Simulation summary

| formula | space group | case | theory | remark | result |
|---|---|---|---|---|---|
| L21 Fe$_{2}$MnSi | - | +1.6% biaxial strain in the (110) plane, other dimensions held | r²SCAN | - | density of states within about 0.2 eV of the Fermi level 0.930 states/eV per atom; mean Fermi velocity 2.527 10⁵ m/s; spin polarisation near the Fermi level -21.83 %; largest spin moment on one atom 2.228 μB |
| Zn$_{5}$HgMg$_{2}$Te$_{8}$ | #156 | - | r2SCAN+rVV10 | - | calculated band gap 1.13 eV |
| GaCoZnSc | #216 | - | LAK | - | calculated band gap 0.00 eV |
| Ti$_{3}$NbC$_{2}$N$_{2}$ | #139 | on the lattice of HfTi3C2N2 | r²SCAN | - | mean distance to the nearest neighbour 2.155 Å; mean distance from the Nb site to its 6 nearest neighbours 2.199 Å |
| CoPt4Ni | P4/mmm | +2.25% uniaxial strain along [100] | PBEsol+DMFT | - | calculated band gap 0.00 eV |
| LaMgGe$_{2}$ | #123 | on the lattice of MgLaSn2 | MACE-MPA-0 (machine-learned potential) | - | lowest optical phonon at the zone centre (negative if imaginary) -90.06 cm⁻¹ |
| AuPtNb$_{2}$ | #123 | - | rSCAN | doubtful | density of states within about 0.2 eV of the Fermi level 0.624 states/eV per atom; mean Fermi velocity 4.801 10⁵ m/s |
| WScCa$_{2}$S$_{3}$O$_{3}$ | #1 | - | r²SCAN | - | lowest optical phonon at the zone centre (negative if imaginary) 97.25 cm⁻¹ |